DFT results

Task: estimate the transition-state theory on r²SCAN+rVV10 result for the reaction Ti-O + CH3OH → Ti-OCH3 + H-O of one molecule with one Ti-O bond in TiO2 in non-crystalline form (one scissile bond of 1.84 Å selected for a low-lying transition state, with 6 O around the target Ti and 2 Ti around the leaving O, whose other bond is at 101° to it) (remark: not checked against measurements; a learned potential made the glass; other bonds change too; no tunnelling or back reaction).
Answer: log10 of the attempt frequency in s⁻¹ at 25 °C, including the zero-point energy factor 13.2, log10 of the attempt frequency in s⁻¹ at 400 °C, including the zero-point energy factor 13.1 and log10 of the attempt frequency in s⁻¹ at 900 °C, including the zero-point energy factor 13.1

Q: What does transition-state theory on r²SCAN+rVV10 give for the reaction Si-O + HBr → Si-Br + H-O of one molecule with one Si-O bond in MgSiO3 in non-crystalline form (for one 1.64 Å Si–O bond chosen for a low-energy transition state, attacked Si bonded to 4 O, leaving O bonded to 2 Si and 1 Mg at 124° and 130° to that bond) (remark: not checked against measurements; a learned potential made the glass; other bonds change too; includes the molecule's move from another atom, where it may react more easily; rough, as the saddle's unstable mode wasn't resolved; no tunnelling or back reaction)?
A: The log10 of the attempt frequency in s⁻¹ at 25 °C, including the zero-point energy factor is 11.8, the log10 of the attempt frequency in s⁻¹ at 400 °C, including the zero-point energy factor is 12.3 and the log10 of the attempt frequency in s⁻¹ at 900 °C, including the zero-point energy factor is 12.5.

Q: What does transition-state theory on r²SCAN+rVV10 give for the reaction Si-C + HBr → Si-Br + H-C of one molecule with one Si-C bond in hydrogenated a-SiC containing 42 atom % H (Si40C44H60 supercell) (at one 1.89 Å Si–C bond chosen for a low-energy product, with the attacked Si bonded to 4 C and the leaving C bonded to 1 H and 3 Si at 84°, 113° and 116° to the bond) (remark: not checked against measurements; the glass is a bond-switching model; no tunnelling or back reaction)?
A: The log10 of the attempt frequency in s⁻¹ at 25 °C, including the zero-point energy factor is 14.0, the log10 of the reaction rate constant k in s⁻¹ at 400 °C, starting from the molecular precursor state beside the bond is 3.3, the log10 of the number of reactions per bond per second at 400 °C when equilibrated with the gas at 1 bar is -6.4, the log10 of the attempt frequency in s⁻¹ at 400 °C, including the zero-point energy factor is 13.2, the log10 of the reaction rate constant k in s⁻¹ at 900 °C, starting from the molecular precursor state beside the bond is 7.3 and the log10 of the number of reactions per bond per second at 900 °C when equilibrated with the gas at 1 bar is -1.2.

Q: What does transition-state theory on r²SCAN+rVV10 give for the reaction Si-Si + HCl → Si-Cl + H-Si of one molecule with one Si-Si bond in non-crystalline SiOₓ of composition x = 1.75 (Si40O70 cell) (one typical bond, r = 2.29 Å, attacked Si with CN_O = 3 and CN_Si = 1, leaving Si with CN_O = 3 and CN_Si = 1, leaving-atom angles to the bond 108°/109°/111°) (remark: not checked against measurements; the glass is a bond-switching model; other bonds change too; no tunnelling or back reaction)?
A: The log10 of the attempt frequency in s⁻¹ at 900 °C, including the zero-point energy factor is 11.9.